First-principles data

formula & system & method & remark & result \\
\hline
(Be, Ge)-codoped w-GaN with Be on 25% and Ge on 25% of cation sites & zero stress, one Ga₂₄Be₁₂Ge₁₂N₄₈ special quasirandom structure (SQS), single-domain & DFT-r2SCAN & not checked against measurements & elastic constant C11 368 GPa; elastic constant C12 118 GPa; elastic constant C13 87 GPa; elastic constant C33 406 GPa; elastic constant C44 107 GPa \\
wurtzite AlN with Mg and Hf substituting for 25% and 25% of all cations, respectively, and successively filling neighboring (0001) planes & monodomain state, Al₂₄Mg₁₂Hf₁₂N₄₈ cell at its equilibrium lattice parameters & DFT (LDA) & not checked against measurements & elastic constant C11 274 GPa; elastic constant C12 116 GPa; elastic constant C13 124 GPa; elastic constant C33 232 GPa; elastic constant C44 64 GPa \\
ferroelectric orthorhombic ZrO₂ (space group Pca21) with 1.56% of the anion sites occupied by N and 1.56% by Cl & zero external stress, Zr₃₂O₆₂NCl periodic cell, one domain, index 1 for the long axis and 3 for the polar axis, pointing along P relative to fluorite & DFT (LDA) & not checked against measurements & elastic constant C11 397 GPa; elastic constant C22 383 GPa; elastic constant C33 365 GPa; elastic constant C23 130 GPa; elastic constant C13 123 GPa; elastic constant C12 163 GPa \\
Ga-doped polar orthorhombic Hf₀.₇₅Zr₀.₂₅O₂ (Pca2₁) with Ga on 12.5% of cation sites and charge-compensating vacancies on 3.12% of O sites & zero stress, single Hf₂₁Zr₇Ga₄O₆₂ SQS, single domain, axis 1 ∥ long axis, axis 3 ∥ P (fluorite reference) & DFT-HSE06 & not checked against measurements; the polar phase is strongly distorted & elastic constant C11 288 GPa; elastic constant C22 371 GPa; elastic constant C33 371 GPa; elastic constant C23 124 GPa; elastic constant C13 78 GPa; elastic constant C12 110 GPa \\
polar o-HfO₂ with 12.5% of the cations replaced by Ce & single-domain (001) epitaxial film at -2% in-plane biaxial strain, single Hf₂₈Ce₄O₆₄ SQS, 1 ∥ long axis, 3 ∥ polarization defined relative to the fluorite phase & r²SCAN+rVV10 & not checked against measurements & elastic constant C11 439 GPa; elastic constant C22 407 GPa; elastic constant C33 427 GPa; elastic constant C23 160 GPa; elastic constant C13 151 GPa; elastic constant C12 196 GPa \\
polar o-ZrO₂ with 6.25% of the cations replaced by Sn & single-domain (001) epitaxial film at +2% in-plane biaxial strain, single Zr₃₀Sn₂O₆₄ SQS, 1 ∥ long axis, 3 ∥ polarization defined relative to the fluorite phase & DFT (LDA) & not checked against measurements & elastic constant C11 258 GPa; elastic constant C22 357 GPa; elastic constant C33 332 GPa; elastic constant C23 106 GPa; elastic constant C13 71 GPa; elastic constant C12 80 GPa \\
Ho-doped polar orthorhombic ZrO₂ (Pca2₁) with Ho on 12.5% of cation sites and charge-compensating vacancies on 3.12% of O sites & zero stress, single Zr₂₈Ho₄O₆₂ SQS, single domain, axis 1 ∥ long axis, axis 3 ∥ P (fluorite reference) & DFT-r2SCAN & not checked against measurements; a more distorted form of the stress-free polar phase is lower & elastic constant C11 330 GPa; elastic constant C22 361 GPa; elastic constant C33 373 GPa; elastic constant C23 130 GPa; elastic constant C13 111 GPa; elastic constant C12 136 GPa \\
polar orthorhombic (Pca21) Hf0.75Zr0.25O2 with Ge on 3.12% of the cation sites & stress-free, one quasi-random Hf23Zr8GeO64 cell, single domain, axis 1 the long one and 3 along the polarization as counted from fluorite & DFT-PBEsol & not checked against measurements & elastic constant C11 352 GPa; elastic constant C22 384 GPa; elastic constant C33 382 GPa; elastic constant C23 129 GPa; elastic constant C13 108 GPa; elastic constant C12 137 GPa \\
polar orthorhombic (Pca21) Hf0.25Zr0.75O2 with La on 6.25% of the cation sites and compensating vacancies on 1.56% of the O sites & stress-free, one quasi-random Zr23Hf7La2O63 cell, single domain, axis 1 the long one and 3 along the polarization as counted from fluorite & DFT-HSE06 & not checked against measurements & elastic constant C11 321 GPa; elastic constant C22 369 GPa; elastic constant C33 373 GPa; elastic constant C23 123 GPa; elastic constant C13 97 GPa; elastic constant C12 124 GPa \\
Ca-doped polar orthorhombic (Pca2_1) Hf₀.₅Zr₀.₅O₂ with Ca on 3.12% of cation sites, compensating vacancies on 1.56% and uncompensated vacancies on 1.56% of the O sites & zero stress, single Zr₁₆Hf₁₅CaO₆₂ SQS, single domain, axis 1 ∥ long axis, axis 3 ∥ P (fluorite reference) & r²SCAN+rVV10 & not checked against measurements & elastic constant C11 370 GPa; elastic constant C22 394 GPa; elastic constant C33 387 GPa; elastic constant C23 133 GPa; elastic constant C13 118 GPa; elastic constant C12 149 GPa \\
HfO₂:(Y,P) in the polar Pca2₁ phase, on 6.25% and 6.25% of cation sites respectively & zero stress, single Hf₂₈Y₂P₂O₆₄ SQS, single domain, axis 1 ∥ long axis, axis 3 ∥ P (fluorite reference) & r²SCAN+rVV10 & not checked against measurements & elastic constant C11 296 GPa; elastic constant C22 322 GPa; elastic constant C33 341 GPa; elastic constant C23 108 GPa; elastic constant C13 102 GPa; elastic constant C12 116 GPa \\
polar o-Hf₀.₇₅Zr₀.₂₅O₂ with 3.12% of the cations replaced by Si & zero stress, single Hf₂₃Zr₈SiO₆₄ SQS, single domain, axis 1 ∥ long axis, axis 3 ∥ P (fluorite reference) & DFT-r2SCAN & not checked against measurements & elastic constant C11 318 GPa; elastic constant C22 381 GPa; elastic constant C33 389 GPa; elastic constant C23 126 GPa; elastic constant C13 89 GPa; elastic constant C12 116 GPa \\
polar orthorhombic (Pca21) HfO2 with Tb on 18.8% of the cation sites and compensating vacancies on 4.69% of the O sites & stress-free, one quasi-random Hf26Tb6O61 cell, single domain, axis 1 the long one and 3 along the polarization as counted from fluorite & DFT-r2SCAN & not checked against measurements; the polar phase is strongly distorted & elastic constant C11 359 GPa; elastic constant C22 394 GPa; elastic constant C33 381 GPa; elastic constant C23 130 GPa; elastic constant C13 114 GPa; elastic constant C12 135 GPa \\
polar o-Hf₀.₅Zr₀.₅O₂ co-doped with cation-site Sc (6.25%) and anion-site H (3.12%) & zero stress, single Hf₁₅Zr₁₅Sc₂O₆₂H₂ SQS, single domain, axis 1 ∥ long axis, axis 3 ∥ P (fluorite reference) & DFT-r2SCAN & not checked against measurements & elastic constant C11 365 GPa; elastic constant C22 390 GPa; elastic constant C33 390 GPa; elastic constant C23 128 GPa; elastic constant C13 106 GPa; elastic constant C12 138 GPa \\
polar o-HfO₂ co-doped with cation-site La (3.12%) and anion-site H (1.56%) & zero stress, single Hf₃₁LaO₆₃H SQS, single domain, axis 1 ∥ long axis, axis 3 ∥ P (fluorite reference) & r²SCAN+rVV10 & not checked against measurements & elastic constant C11 393 GPa; elastic constant C22 405 GPa; elastic constant C33 393 GPa; elastic constant C23 133 GPa; elastic constant C13 116 GPa; elastic constant C12 154 GPa \\
N-substituted o-Hf₀.₅Zr₀.₅O₂ (Pca2₁, polar) with N on 3.12% of anion sites and compensating vacancies on 1.56% of O sites & single-domain (001) epitaxial film at -2% in-plane biaxial strain, single Hf₁₆Zr₁₆O₆₁N₂ SQS, 1 ∥ long axis, 3 ∥ polarization defined relative to the fluorite phase & DFT-PBEsol & not checked against measurements & elastic constant C11 439 GPa; elastic constant C22 392 GPa; elastic constant C33 418 GPa; elastic constant C23 153 GPa; elastic constant C13 142 GPa; elastic constant C12 198 GPa \\
Sc-doped polar orthorhombic ZrO₂ (Pca2₁) with Sc on 12.5% of cation sites and charge-compensating vacancies on 3.12% of O sites & single-domain (001) epitaxial film at +2% in-plane biaxial strain, single Zr₂₈Sc₄O₆₂ SQS, 1 ∥ long axis, 3 ∥ polarization defined relative to the fluorite phase & DFT-PBEsol & not checked against measurements & elastic constant C11 235 GPa; elastic constant C22 325 GPa; elastic constant C33 340 GPa; elastic constant C23 103 GPa; elastic constant C13 75 GPa; elastic constant C12 66 GPa \\
polar o-Hf₀.₂₅Zr₀.₇₅O₂ with 3.12% of the cations replaced by Si & zero stress, single Zr₂₄Hf₇SiO₆₄ SQS, single domain, axis 1 ∥ long axis, axis 3 ∥ P (fluorite reference) & DFT-PBEsol & not checked against measurements & elastic constant C11 331 GPa; elastic constant C22 367 GPa; elastic constant C33 368 GPa; elastic constant C23 128 GPa; elastic constant C13 105 GPa; elastic constant C12 128 GPa \\
wurtzite BeO with 25% Zn on the cation sublattice & zero stress, one Be₃₆Zn₁₂O₄₈ special quasirandom structure (SQS), single-domain & DFT-PBEsol & not checked against measurements & elastic constant C11 337 GPa; elastic constant C12 128 GPa; elastic constant C13 108 GPa; elastic constant C33 364 GPa; elastic constant C44 95 GPa \\
(Ca, Hf)-codoped w-Al₀.₆₇Sc₀.₃₃N with Ca on 4.17% and Hf on 4.17% of cation sites & zero stress, one Al₂₈Sc₁₆Hf₂Ca₂N₄₈ special quasirandom structure (SQS), single-domain & DFT-HSE06 & not checked against measurements & elastic constant C11 288 GPa; elastic constant C12 146 GPa; elastic constant C13 133 GPa; elastic constant C33 190 GPa; elastic constant C44 98 GPa \\
(Li, Ti)-codoped w-GaN with Li on 8.33% and Ti on 16.7% of cation sites & zero stress, one Ga₃₆Ti₈Li₄N₄₈ special quasirandom structure (SQS), single-domain & DFT-PBEsol & not checked against measurements & elastic constant C11 283 GPa; elastic constant C12 121 GPa; elastic constant C13 99 GPa; elastic constant C33 282 GPa; elastic constant C44 74 GPa \\
aluminum-substituted ZrO₂ in the ferroelectric o-phase (Pca21) with a cation doping level of 12.5%, a compensating vacancy concentration of 3.12% of O sites and sequential dopant filling of adjacent (001) cation layers & zero external stress, Zr₂₈Al₄O₆₂ periodic cell, one domain, index 1 for the long axis and 3 for the polar axis, pointing along P relative to fluorite & DFT-r2SCAN & not checked against measurements; the polar phase is strongly distorted & elastic constant C11 257 GPa; elastic constant C22 364 GPa; elastic constant C33 369 GPa; elastic constant C23 124 GPa; elastic constant C13 74 GPa; elastic constant C12 106 GPa \\
Hf₀.₅Zr₀.₅O₂:(Y,W) in the polar Pca2₁ phase, on 6.25% and 3.12% of cation sites respectively & zero stress, single Zr₁₅Hf₁₄Y₂WO₆₄ SQS, single domain, axis 1 ∥ long axis, axis 3 ∥ P (fluorite reference) & r²SCAN+rVV10 & not checked against measurements & elastic constant C11 367 GPa; elastic constant C22 387 GPa; elastic constant C33 377 GPa; elastic constant C23 126 GPa; elastic constant C13 110 GPa; elastic constant C12 142 GPa \\
wurtzite ZnS with 33.3% Ca on the cation sublattice & zero stress, one Zn₃₂Ca₁₆S₄₈ special quasirandom structure (SQS), single-domain & DFT-r2SCAN & not checked against measurements & elastic constant C11 72 GPa; elastic constant C12 44 GPa; elastic constant C13 38 GPa; elastic constant C33 65 GPa; elastic constant C44 16 GPa \\